Calculations on Ta2W2VC5 (#139) with r2SCAN meta-GGA yield a lattice parameter a of 3.097 Å and a c-axis length of 21.79 Å.
Calculations on neutral selenium on the molybdenum site (Se(Mo)) (site 1 of 3) in NbMo3S4Se4 (#25) (24-atom cell, chemical potentials of the pure elements) with r2SCAN meta-GGA (remark: doubtful: it includes the strain energy of another functional's geometry) yield a defect formation energy of 5.83 eV.
Calculations on a nanosheet of tin disulfide (#166) (2-layer slab) with r²SCAN+D3(BJ) yield a directionally averaged hole effective mass (harmonic mean) of 0.462 m_e.
With SevenNet-0 (machine-learned potential), we obtain for a Rh4CoAl5(101) slab (#123) (11.6 Å thick film) an E_surf of 2.54 J/m2.
With PBEsol+DMFT, we obtain for CsCl-type VRu a largest lasting magnetic moment of any d shell in the paramagnetic regime of 0.453 μ_B and an instantaneous d-shell moment (maximum over sites) of 1.891 μ_B.
With HSE06 hybrid DFT, we obtain for a neutral Al-on-Ag antisite in Ag3Al4 (R3) (28-atom cell, Al-rich) (remark: doubtful: it includes the strain energy of another functional's geometry) a defect formation energy of 0.08 eV.
Calculations on Ni3Au (#139) with r2SCAN meta-GGA yield a density of states N(E) averaged over approximately EF ± 0.4 eV of 1.189 states/eV per atom, a spin polarization around the Fermi energy of -74.02 % and a maximum atom-resolved spin moment of 0.682 μ_B.
Calculations on a neutral Pd vacancy (site 3 of 4) in Nb2PtPd9 (P4/mmm) (24-atom cell, from the pure elements) with DFT-LDA (remark: doubtful: it includes the strain energy of another functional's geometry) yield a defect formation energy of 2.54 eV.
Calculations on a lanthanum-for-yttrium substitution (La(Y)) in Ba2YMoO6 (#225) (1-in-4 replacement) with r2SCAN meta-GGA yield a substitution energy E_sub of 1.46 eV.
With rMS-RPBEl, we obtain for a (100)-oriented slab of NbPd8 (approximately 8 Å thick, {110} in cubic notation) a WF of 4.52 eV.
Calculations on a neutral Ir vacancy in IrCu7 (Fm-3m) (32-atom cell, Cu-rich) with r²SCAN+SOC (remark: doubtful: it includes the strain energy of another functional's geometry) yield a defect formation energy of 1.88 eV.
With r2SCAN meta-GGA, we obtain for CoCu2Al2 (#107) a magnetic moment of 0.15 μB per atom.
Calculations on a bromine-for-sulfur substitution (Br(S)) (next to 3 Hf and 3 Zr) in HfZr3C2S2 (#156) (1-in-8 replacement) with r2SCAN meta-GGA yield a lattice parameter a of 3.422 Å, a c-axis length of 12.24 Å, an average bond length at the dopant site (6 nearest neighbors) of 2.781 Å and a relative change in mean atomic volume of 1.187 %.
Calculations on a neutral Y interstitial in YAgS2 (Pnma) (32-atom cell) with HSE06 hybrid DFT yield a calculated width of the largest electronic gap close to EF of 1.191 eV and a calculated occupied-unoccupied gap of 0.000 eV.
With SCAN0, we obtain for magnesium boron nitride (#123) a calculated width of the largest electronic gap close to EF of 2.076 eV and a calculated occupied-unoccupied gap of 2.076 eV.
Calculations on Cr substituting for Mn (5-fold site) in Mn4N3 (I4/mmm) (1 in 20) with r2SCAN meta-GGA yield a lattice parameter a of 4.164 Å, a c-axis length of 8.138 Å, an average bond length at the dopant site (5 nearest neighbors) of 2.060 Å and a relative change in mean atomic volume of -0.173 %.
With r2SCAN meta-GGA, we obtain for a Ti2VO6(100) slab (#58) (9.3 Å thick film) a maximum atom-resolved spin moment of 1.349 μ_B.
Calculations on LaGa3 (#12) with r²SCAN+D4 yield a cell volume per atom of 21.3 Å3/atom.
Calculations on ZrTi2N3 (#164) with r²SCAN+rVV10 yield a density of states N(E) averaged over approximately EF ± 0.4 eV of 0.378 states/eV per atom.
Calculations on a germanium-for-arsenic substitution (Ge(As)) in Zr6FeAs2 (#157) (1-in-6 replacement) with HSE06 hybrid DFT (remark: doubtful: the cells may differ in a second way, such as a distortion that only some of them made, so their differences needn't come from the stated change) yield a density of states N(E) averaged over approximately EF ± 0.4 eV of 0.639 states/eV per atom.
Calculations on a strontium carbonate(010) slab (#11) (5.1 Å thick film) with HSE06 hybrid DFT yield a calculated band gap of 5.63 eV.
Calculations on an iodine-for-selenium substitution (I(Se)) in FrAu3Se2 (#164) (1-in-12 replacement) with r2SCAN meta-GGA yield a substitution energy E_sub of 1.24 eV.
Calculations on In substituting for Hg (next to 2 Se and 2 Te) in Hg3ZnSeTe3 (Pmm2) (1 in 12) with r2SCAN meta-GGA yield a lattice parameter a of 4.524 Å, a lattice parameter b of 8.977 Å, a c-axis length of 6.407 Å, an average bond length at the dopant site (4 nearest neighbors) of 2.757 Å and a relative change in mean atomic volume of 1.020 %.
Calculations on a lead-for-aluminum substitution (Pb(Al)) (12-fold site) in HfFe4Al8 (#139) (1-in-32 replacement) with MACE-MPA-0 (machine-learned potential) yield a substitution energy E_sub of 2.76 eV.